Formula & Symmetry & Case & Method & Remark & Result \\
\hline
elemental phosphorus (P) & R3̄m & started as R-3m & LDA & - & mean density of states in a window of roughly ±0.2 eV centred on EF 0.147 states/eV per atom \\
Ag-Pt-Au compound AgPtAu₆ & I4/mmm & - & r²SCAN & - & mean density of states in a window of roughly ±0.2 eV centred on EF 0.289 states/eV per atom \\
WHf₂SSe₅ & Cm & - & MS-PBEl & - & mean density of states in a window of roughly ±0.2 eV centred on EF 0.459 states/eV per atom \\
Sc-Ni-Zn compound Sc₃NiZn₂ & P4/mmm & - & vdW-DF-cx & - & mean density of states in a window of roughly ±0.2 eV centred on EF 0.758 states/eV per atom \\
delafossite PdCoO₂ & - & -1% uniaxial strain along [0001] & r²SCAN+SOC & - & mean density of states in a window of roughly ±0.2 eV centred on EF 0.118 states/eV per atom \\
SrLi2Pd & Cmcm & - & SOGGA & - & mean density of states in a window of roughly ±0.2 eV centred on EF 0.385 states/eV per atom \\
copper zinc gallium telluride (Cu₂ZnGaTe₄) & I4̄ & -0.5% uniaxial strain along [100] & GGA-PBEsol & - & mean density of states in a window of roughly ±0.2 eV centred on EF 0.411 states/eV per atom; strain energy per atom 0.123 meV atom⁻¹; longitudinal stress in uniaxial tension (+) or compression (−) -0.297 GPa \\
manganese iron carbide (MnFe₃C₄) & Pmm2 & on the lattice of MnFe3B4 & GGA-PBEsol & doubtful: a control may not isolate what it is meant to, or may not be quite as described & mean density of states in a window of roughly ±0.2 eV centred on EF 0.601 states/eV per atom; spin polarisation of the electronic states near the Fermi level -30.28 %; largest local magnetic moment (spin contribution) 1.830 μB; MCA energy (positive for easy-axis anisotropy) 0.026 meV atom⁻¹; magnetocrystalline anisotropy energy density (positive for an easy axis) 0.531 MJ/m³; orbital moment of the most magnetic element -0.011 μB \\
Cr4Cu2CN & Pmm2 & - & GGA-PBEsol & - & mean density of states in a window of roughly ±0.2 eV centred on EF 0.728 states/eV per atom; largest local magnetic moment (spin contribution) 0.682 μB \\
Ni-Co-Al compound NiCo₃Al₄ & P4/mmm & - & vdW-DF3-opt1 & - & mean density of states in a window of roughly ±0.2 eV centred on EF 0.538 states/eV per atom \\
Hf-Al-Ir compound HfAlIr₂ & Fm3̄m & - & PBEsol+SOC & - & mean density of states in a window of roughly ±0.2 eV centred on EF 0.806 states/eV per atom \\
rhodium palladium nickel germanide (RhPdNi₂Ge₂) & P4mm & +1.5% uniaxial strain along [100] & OFR2 & - & mean density of states in a window of roughly ±0.2 eV centred on EF 0.407 states/eV per atom \\
V-In-Sn compound V₆InSn & Pm3̄ & - & v2-sregTM & - & mean density of states in a window of roughly ±0.2 eV centred on EF 1.750 states/eV per atom \\
Mo-Ni-Ga compound Mo₆NiGa & Pm3̄ & - & HSE & - & mean density of states in a window of roughly ±0.2 eV centred on EF 0.415 states/eV per atom \\
hafnium zirconium titanium selenide (HfZrTiSe₆) & Cm & - & GGA-PBEsol & - & mean density of states in a window of roughly ±0.2 eV centred on EF 0.132 states/eV per atom \\
Co-Au-Ni compound CoAu₂Ni₂ & I4mm & on the lattice of CoPd2Ni2 & HSE & - & mean density of states in a window of roughly ±0.2 eV centred on EF 0.327 states/eV per atom; spin polarisation of the electronic states near the Fermi level -47.02 %; largest local magnetic moment (spin contribution) 2.152 μB \\
Cr-Al compound CrAl & P4/nmm & - & SCAN+rVV10 & - & mean density of states in a window of roughly ±0.2 eV centred on EF 0.402 states/eV per atom; ⟨vF⟩ 4.241 10⁵ m/s \\
Mg2PdO3 & Immm & +6.75% shear strain between [100] and [010] & vdW-DF & - & mean density of states in a window of roughly ±0.2 eV centred on EF 0.690 states/eV per atom; strain energy per atom 12.17 meV atom⁻¹; shear component of the stress tensor 5.281 GPa \\
Ir-Ag-Cu-Al compound Ir₂AgCu₃Al₂ & R3m & +1% biaxial strain in the (0001) plane & r²SCAN & - & mean density of states in a window of roughly ±0.2 eV centred on EF 0.399 states/eV per atom; strain energy per atom 2.904 meV atom⁻¹; average in-plane stress (tensile positive) 3.766 GPa \\
tin tantalum selenide (SnTa₂Se₄) & C2/m & - & BEEF-vdW & - & mean density of states in a window of roughly ±0.2 eV centred on EF 0.421 states/eV per atom \\
Ti3Co4Pt & R-3m & - & GGA-PBEsol & - & mean density of states in a window of roughly ±0.2 eV centred on EF 0.728 states/eV per atom; G_VRH 67.14 GPa; Young's modulus E in the Hill approximation 182.8 GPa; c11 345.8 GPa; c12 185.4 GPa; c13 143.5 GPa \\
indium bismuth sulfide (In₄BiS₃) & I4/mmm & - & BEEF-vdW & - & mean density of states in a window of roughly ±0.2 eV centred on EF 0.373 states/eV per atom \\
La₂CoNiCu₂Si₄ & P4mm & - & LDA & doubtful & mean density of states in a window of roughly ±0.2 eV centred on EF 0.534 states/eV per atom \\
Lu-Ni-Ga compound Lu₂NiGa & P4/mmm & - & r²SCAN & - & mean density of states in a window of roughly ±0.2 eV centred on EF 0.494 states/eV per atom; ⟨vF⟩ 4.968 10⁵ m/s \\